Computed values

Compound & System & Method & Remark & Result \\
\hline
the reaction NH3* → NH2* + H* on Ru(10-15) precovered with 2.4 Me-amd per nm² & 1.69 nm² cell, Me-amd: N,N'-dimethylacetamidinate & r2SCAN+rVV10//rev-vdW-DF2 & the same calculation in rev-vdW-DF2 missed its lab check on clean surfaces' barriers; any barrier to entering the layer is left out & transition-state energy relative to the gas-phase reactant 0.13 eV \\
the reaction Rh(EtCp)(cod)* → Rh(cyclo[C(CHCH3)CHCHCHCH])(cod)* + H* on Rh(211) precovered with 1.1 (EtCp) per nm² & 1.78 nm² cell, cod: 1,5-cyclooctadiene & optB88-vdW//rev-vdW-DF2 & the same calculation in rev-vdW-DF2 missed its lab check on clean surfaces' barriers & transition-state energy relative to the gas-phase reactant -1.88 eV; ΔE$_{TS}$ relative to the clean surface (gas-phase reference for both) 0.71 eV \\
HI* → H* + I* on PF$_3$-precovered Mo(110) (3.6 PF$_3$/nm²) & 1.12 nm² surface supercell & RPBE//rev-vdW-DF2 & any barrier to entering the layer is left out; the saddle is mainly another motion than the bond's breaking; the top lies below the separated reactants or products & transition-state energy relative to the gas-phase reactant -0.40 eV \\